Task: estimate the r2SCAN meta-GGA result for Fe2P-type dimanganese phosphide.
Answer: largest atomic moment 3.47 μB, magnetisation 1.29 T, size of the spin polarisation at Fermi level 33 % and lead of parallel spins over the best other order -26 meV per magnetic atom
Measurements on it find an ordered moment of 1.68 μB (hexagonal, for Mn, 4.2 K, Mn II site).

Q: What does RPBE give for the (101̄1) facet of SmLu₂Pd₂ (space group R3̄, no. 148) (remark: on (10−11), nearest to Sm)?
A: The barrier to splitting gaseous H2 in RPBE is 0.10 eV and the transition-state energy for splitting H2 in RPBE is 0.10 eV.

Task: estimate the r²SCAN+rVV10 result for TlOCl (thallium oxychloride) (space group P4/nmm, no. 129).
Answer: formation energy -0.82 eV per atom

Task: estimate the DD-r²SCANH result for brannerite-type MgV2O6 (space group C2/m).
Answer: computed band gap 4.81 eV

Q: What does r2SCAN meta-GGA give for the (213̄0) facet of LiBaRh₄ (space group P6̄m2, no. 187)?
A: The surface energy is 1.11 J/m².

Q: What does r2SCAN meta-GGA give for AlVMoO₇ (space group P1̄, no. 2)?
A: The density is 3.57 g/cm³, the energy above competing phases is -2 meV/atom and the cohesive energy is 5.92 eV/atom.

Task: estimate the DFT (PBE) result for the Cu/Rh(100) system at a growth temperature of 440 K and a deposition flux of 0.2 monolayers/s.
Answer: terrace barrier 0.592 eV

Q: What does r²SCAN+rVV10 give for the (0 0 1) facet of ZnGa₂S₄ (zinc thiogallate) (space group P2₁/m, no. 11)?
A: The surface energy is 0.14 J/m².